| Crystal | Symmetry | Theory | Remark | Energy relative to the Cmmm order with 33% unlike pairs [meV/atom] |
|---|---|---|---|---|
| Cs3RbCl4 | P4/mmm, tetragonal | rSCAN | doubtful: it includes the strain energy of another functional's geometry | 0.491 |